First-principles data

* BaAlAu2Ga (space group I-4m2, No. 119): HSE12 DOS near E_F (about ±0.2 eV) 0.416 states/eV per atom
* Li2AlBSe4 (space group I-4, No. 82): DFT-HSE06 (remark: without LO-TO splitting) highest Γ-point phonon frequency 582 cm^-1
* Cd2Ga2O5 (space group R3m, No. 160): MACE-MPA-0 (machine-learned potential) frequency of the lowest Γ-point optical mode (negative values denote imaginary frequencies) 38.41 cm^-1
* KLi2PO3S (space group Cm, No. 8): SevenNet-l3i5 (machine-learned potential) frequency of the lowest Γ-point optical mode (negative values denote imaginary frequencies) 52.56 cm^-1
* Ca2ThS4 (space group Cmmm, No. 65): r²SCAN+D3(BJ)-ATM (remark: doubtful) m_h* (harmonic average over directions) 1.355 m0
* BaSr2CaSe3S (space group Pm, No. 6): DFT-PBEsol theoretical bandgap 1.92 eV
* FeIn2 (space group Fmmm, No. 69): DFT-HSE06 (remark: not the ground state) heat of formation 0.05 eV per atom
* Li2InGaSe4 (space group I-4), +3% uniaxial strain along [001], other dimensions held: DFT-r2SCAN static ε_r 8.4